DFT results

Compound; Space group; System; Theory; Remark; Strain energy per atom [meV per atom]
Pt₂AgAuGa₄; Pm, #6; (010) plane strained biaxially by +2%; HSE06; doubtful; 4.739